Crystal & Symmetry & Method & Convex hull distance ΔE$_{hull}$ [meV/atom] & Cohesive energy per atom [eV atom⁻¹] & Volumetric mass density [g/cc] & ΔE$_f$ with SOC [eV atom⁻¹] \\
\hline
Tl$_3$KBr$_4$ & Cmmm & r²SCAN+rVV10 & 26 & 2.92 & 5.64 & -1.120 \\